r2SCAN predicts that CuInP<sub>2</sub>S<sub>6</sub>-type monolayer CuInP<sub>2</sub>S<sub>6</sub> (under -2% biaxial strain, relaxed from a polar initial structure, polarization up) (remark: not checked against measurements) has a lattice parameter a of 5.992 Å, a thickness d (outermost atomic plane to outermost atomic plane) of 3.39 Å, an OOP 2D polarization (positive when pointing up) of 4.390 pC/m, an electrostatic potential difference (top vacuum minus bottom vacuum) of 0.496 V and a mean in-plane 2D stress (positive if tensile) of -2.17 N/m.

r2SCAN on r2SCAN+rVV10 geometries gives 2H-WS<sub>2</sub>:Br (P63/mmc, 6.25% S-site substitution, [Br] = 2.3×10²¹ cm⁻³) (bulk layered solid, periodic dopant array in the neutral charge state, lattice constrained to that of the undoped solid (r2SCAN+rVV10)) (remark: the same calculation in HSE06 missed its lab check) a relative SOC correction to m<sub>opt</sub> for the undoped host with rigid bands at the same electron concentration n of 14 %.

r2SCAN+rVV10 predicts that a pristine freestanding hexagonal SiO<sub>2</sub> bilayer with one NH<sub>3</sub> molecule on it (remark: r2SCAN+rVV10 missed its lab check on the few such cases measured) has a ΔE (free gas → permeation TS) of 0.78 eV, an E<sub>ad</sub> at the equilibrium physisorption distance (negative means bound) of -0.172 eV, a potential energy at the intrapore minimum (free-gas limit taken as zero) of -0.193 eV, an energy barrier E<sub>b</sub> for crossing the membrane from the physisorption well of 0.95 eV and a ΔE‡ (in-pore well → highest point of the path through) of 0.97 eV.

ωB97M-V/SMD//B3LYP-D4 gives the fifth transition state in the aqueous cleavage of the Si-O bond of Si(NHSiH3)2(OH)-OSiH3 (a cluster model of silicon oxynitride) by acid hydrolysis with H3O⁺ (3 further explicit waters, etchant at 1 mol/L, associative path; at this point: Si-O breaks) a Wiberg bond order between the central Si and the leaving O of 0.13, an IAO charge on the central Si atom of 1.81 e and a leaving-oxygen IAO charge of -0.88 e.

DD-PBE0 on HSE06 geometries predicts that the (Al<sub>Ga</sub> + O<sub>i</sub>) complex in beta-gallium oxide (space group C2/m, no. 12) (charge +1, spin 1/2, on the Ga site with 6 O at a mean 2.00 Å, about C1 symmetry, nucleus: O with 3 Ga at 1.84 to 1.94 Å, 2.61 Å from the atom with the most spin) has a Fermi contact hyperfine coupling a<sub>iso</sub> of ¹⁷O of -5.95 MHz, an anisotropic ¹⁷O hyperfine coupling constant b (A∥ = a + 2b) of -3.69 MHz, a ¹⁷O quadrupolar coupling constant C<sub>Q</sub> of 5.70 MHz and a net spin within the atom's Voronoi cell of 0.018 electrons.

HSE06 predicts that fluorine substituting for oxygen in amorphous indium zinc oxide with In:Zn = 1:5 (fourfold oxygen site, bonds before substitution 1.90, 1.91 and 1.92 Å to Zn and 2.30 Å to In, ε<sub>F</sub> at the CBM, ½F<sub>2</sub> and ½O<sub>2</sub> as references) (remark: a learned potential made the glass; not checked against measurements; one site in one model; may include the glass's own relaxation; the ion has left its site, so it's more like an interstitial near a neutral vacancy) has an E^f (q = -1) of 0.32 eV.

LAK on r2SCAN geometries gives an O atom (bonded to 2 Ga and 1 Zn; 1.61 Å from the defect) at an O vacancy holding two H (charge +2; as one H on metal and a hydroxyl; the missing O was bonded to 1 Ga and 2 Zn; nearest metals Ga at 1.8 Å, Zn at 2.5 Å, Zn at 2.8 Å, In at 3.1 Å and Ga at 3.7 Å) in low-density non-crystalline InGaZnO<sub>4</sub> (mass density 4.75 g/cm³) (remark: such values missed their lab check; a learned potential made the glass) a ¹⁷O quadrupolar coupling constant C_Q of 3.63 MHz.

transition-state theory on optB88-vdW//r2SCAN+rVV10 gives the reaction [C6H13S]* + Hf(NMe2)4 → NMe2* + [C6H13S]Hf(NMe2)3 (Hf(NMe2)4 = tetrakis(dimethylamido)hafnium) at a full inhibitor layer of hexanethiol (bound by HexSH → C6H13S* + ½ H2; 5.7 per nm²) on clean Ru(0001) (10 Pa gas pressure, 1.57 nm² cell) (remark: not checked against measurements; from a constrained structure, not a true saddle; with estimated vibrations) a log10 of the rate constant from the adsorbed state in s⁻¹ at 250 °C of -64.7.

scalar-relativistic LDA gives an isolated pair of neutral Ba and Hg atoms (lowest electronic state found, relative to the separate atoms) (remark: not checked against measurements) a two-body interaction energy at 1.5 Å separation of 45.23 eV, a two-body interaction energy at 1.6 Å separation of 31.04 eV, a two-body interaction energy at 1.8 Å separation of 14.99 eV, a two-body interaction energy at 2 Å separation of 7.469 eV, a two-body interaction energy at 2.2 Å separation of 3.834 eV and a two-body interaction energy at 2.4 Å separation of 1.864 eV.

rev-vdW-DF2 gives the loss of one H atom from adsorbed NHN to the W(110) surface, leaving N<sub>2</sub>* and H* (remark: not checked against measurements) a reaction energy relative to isolated adsorbed species, without coadsorbate interactions of -0.36 eV.

r2SCAN+rVV10 predicts that one Ni adatom on Cl/Si(100)-(2×1) with Cl–Si–Si–Cl dimers (remark: this method missed its lab check on metal adatoms; it lies within the top layers, so is no ordinary adatom) has a ΔE<sub>ads</sub> from the free atom (negative = exothermic) of -4.190 eV.

r2SCAN+rVV10 gives ZrO<sub>2</sub> (Pca2₁) (0% biaxially strained (001) film, homogeneous polarization reversal along the T-phase path) a transition-state cell volume normalized per cation site of 34.00 Å^3 and a calculated electronic band gap (at the transition state) of 4.7 eV.

ωB97X-D3(BJ) gives gaseous AlH2I⁺ (doublet, cation of: dihydridoiodoaluminium) a net atomic charge of aluminum in the Hirshfeld scheme of 0.67 e, a Hirshfeld net atomic charge on each hydrogen of -0.08 e, a net atomic charge of iodine in the Hirshfeld scheme of 0.50 e, a Hirshfeld spin population on the Al atom of 0.02, a per-atom H Hirshfeld spin population of 0.02 and a Hirshfeld spin population on the I atom of 0.94.

HSE06 predicts that an O vacancy near the interface of amorphous Al2O3 on amorphous In3GaZn2O8 (0.6 Å into the amorphous In3GaZn2O8 from interface 2, at a site bonded to 1 Al + 1 Ga + 1 In, Fermi level at the VBM of amorphous In3GaZn2O8, against O2 molecules) (remark: one site in one model; not checked against measurements) has a defect formation energy E<sub>f</sub> for q = +1 of 2.59 eV and a defect formation energy E<sub>f</sub> for q = 0 of 4.88 eV.

r2SCAN predicts that SiO<sub>2</sub>-capped NiAl(110) in the CsCl structure, thin cap generated by melt-quench (layer areal density 39 atoms/nm², average of 2 samples, 93 Å² in-plane cell) (remark: a learned potential made the layer) has an average interfacial Al-O bond length (added atoms to substrate) of 1.85 Å, an average interfacial Ni-O bond length (added atoms to substrate) of 2.10 Å and an average interfacial Ni-Si bond length (added atoms to substrate) of 2.52 Å.

r2SCAN + Landauer transport predicts that RuAl (CsCl structure) Σ3 (112)[1-10] STGB containing W substituted for Ru (2.29 at/nm² of solute) (remark: this method missed its lab check on pure metals' clean boundaries; may not be converged) has an impurity-induced excess boundary resistance (resistance × area) of 0.345 fΩ m², an area-specific resistance of 1.00 fΩ m², a R̄ of 57.8 % and a Landauer G/A of 0.5774 ×10¹⁵ S/m².

r2SCAN predicts that wurtzite AlN with Sc on 16.7% of the cation sites, with the dopants confined to every second basal plane (stress-free, Al40Sc8N48 cell, lowest unconstrained path found for polarization reversal in 48 formula units) (remark: not checked against measurements) has a ferroelectric switching energy barrier of 77.9 meV per formula unit.

r2SCAN+rVV10 gives HI(ads) on clean Ir(111) (molecular adsorption, coverage 0.98 nm⁻²) (remark: this method missed its lab check; at best metastable, as a reacted form is lower in r2SCAN+rVV10) an E<sub>ads</sub> (negative for stable adsorption) of -0.78 eV.

RPA+rSE@PBEsol//r2SCAN+rVV10 gives PH3 adsorbed on amorphous Al2O3 with 7.2 OH per nm² (coverage 0.90 per nm², intact) (remark: not checked against measurements; one small patch, and a learned potential made the glass; the surface is metastable, as it has a lower form) an E<sub>ads</sub> (negative for stable adsorption) of -0.49 eV.

ωB97M(2)//PBE0-D3(BJ) predicts that the gas-phase reaction RuO4 → RuO3 + O (remark: not checked against measurements) has a reaction enthalpy for bond cleavage at 298 K of 395.6 kJ/mol.

binary-encounter-Bethe (BEB) theory on Hartree-Fock orbitals with an ωB97M-V threshold gives gaseous MgO (name: magnesium monoxide) (remark: not checked against measurements; spin-contaminated) a total cross section for ionization by electron impact at 8 eV of 0.103 Å², a total cross section for ionization by electron impact at 10 eV of 0.598 Å², a total cross section for ionization by electron impact at 12 eV of 1.03 Å², a total cross section for ionization by electron impact at 15 eV of 1.76 Å², a total cross section for ionization by electron impact at 20 eV of 2.76 Å² and a total cross section for ionization by electron impact at 30 eV of 3.79 Å².

rev-vdW-DF2 with HSE06 band edges gives a K<sub>i</sub> center in β-silicon nitride (each chemical potential set to the energy per atom of the pure element) (remark: a lower state may be missing; not checked against measurements) a formation energy for E<sub>F</sub> in the middle of the band gap of 1.32 eV and an energetically most favorable charge state, Fermi level halfway between VBM and CBM of 1 e.

ωB97M-V/SMD//B3LYP-D4 predicts that the aqueous cleavage of the Si-Si bond of Si(OSiH3)(SiH3)(OH)-SiH3 (a cluster model of silicon with oxygen) by HF2⁻ (with 3 extra explicit water molecules and 1 M etchant, via an associative route) (remark: this method missed its lab check) has an E<sub>elec</sub>(RC) rel. to isolated reactants of -45.5 kJ/mol, a ΔE<sub>elec</sub> of TS1 (Si–F formation, 2 H transfers) vs. separated reactants of -31.5 kJ/mol, an electronic energy of the first intermediate (adduct) relative to the separated reactants of -36.9 kJ/mol, an E<sub>elec</sub> of the Si–Si cleavage transition state TS2 relative to the sum of the isolated reactant energies of -18.4 kJ/mol, an electronic energy ΔE of intermediate 2 (after bond scission, with a new group bound to the centre) referenced to the free reactants of -21.0 kJ/mol and a ΔE<sub>el</sub> of the H-transfer transition state TS3 vs. separated reactants of -18.1 kJ/mol.

ωB97M-V//PBE0-D3(BJ) gives the gas-phase reaction Sb(iBu)3 → SbH(iBu)2 + Me2C=CH2 (remark: not checked against measurements) a Δ‡H at 298 K (one step) of 265.8 kJ/mol, a one-step activation free energy at 298 K and 1 bar of 263 kJ/mol, a one-step activation free energy at 500 K and 1 bar of 261 kJ/mol and a one-step activation free energy at 700 K and 1 bar of 258 kJ/mol.